Ir(Me-amd)(CO)2 + NH2 → Ir(CH3NC(CH2)NCH3)(CO)2 + NH3 in the gas phase, Me-amd: N,N'-dimethylacetamidinate by transition-state theory with Eckart tunneling on PW6B95-D3(BJ)//ωB97X-D3(BJ) (remark: not checked against measurements) -> log10 of the rate constant in cm³ molecule⁻¹ s⁻¹ (100 °C, high-pressure limit) -15.8, log10 of the rate constant in cm³ molecule⁻¹ s⁻¹ (200 °C, high-pressure limit) -15.4, log10 of the rate constant in cm³ molecule⁻¹ s⁻¹ (300 °C, high-pressure limit) -15.0, log10 of the rate constant in cm³ molecule⁻¹ s⁻¹ (400 °C, high-pressure limit) -14.7
gas-phase reaction SiH2I2 + CH3C(O)OH → SiH2IOC(CH3)(O) + HI by transition-state theory with Eckart tunneling on r²SCAN-D4//ωB97X-D3(BJ) (remark: the same calculation in ωB97M-V missed its lab check on rates) -> log10 of the rate constant in cm³ molecule⁻¹ s⁻¹ (100 °C, high-pressure limit) -20.8, log10 of the rate constant in cm³ molecule⁻¹ s⁻¹ (200 °C, high-pressure limit) -19.6, log10 of the rate constant in cm³ molecule⁻¹ s⁻¹ (300 °C, high-pressure limit) -18.8, log10 of the rate constant in cm³ molecule⁻¹ s⁻¹ (400 °C, high-pressure limit) -18.2
the gas-phase protolysis W(CH3)6 + CH3OH → W(CH3O)(CH3)5 + CH4 by transition-state theory with Eckart tunneling on PBE0-D3(BJ)//ωB97X-D3(BJ) (remark: the same calculation in ωB97M-V missed its lab check on rates) -> log10 of the rate constant in cm³ molecule⁻¹ s⁻¹ (100 °C, high-pressure limit) -21.6, log10 of the rate constant in cm³ molecule⁻¹ s⁻¹ (200 °C, high-pressure limit) -20.4, log10 of the rate constant in cm³ molecule⁻¹ s⁻¹ (300 °C, high-pressure limit) -19.5, log10 of the rate constant in cm³ molecule⁻¹ s⁻¹ (400 °C, high-pressure limit) -18.8
vapor-phase ligand metathesis of WCl5 with GeH4 giving WHCl4 and GeH3Cl by transition-state theory with Eckart tunneling on ωB97M-V//ωB97X-D3(BJ) (remark: not checked against measurements; strong spin-orbit coupling is left out) -> log10 of the rate constant in cm³ molecule⁻¹ s⁻¹ (100 °C, high-pressure limit) -23.2, log10 of the rate constant in cm³ molecule⁻¹ s⁻¹ (200 °C, high-pressure limit) -21.1, log10 of the rate constant in cm³ molecule⁻¹ s⁻¹ (300 °C, high-pressure limit) -19.7, log10 of the rate constant in cm³ molecule⁻¹ s⁻¹ (400 °C, high-pressure limit) -18.7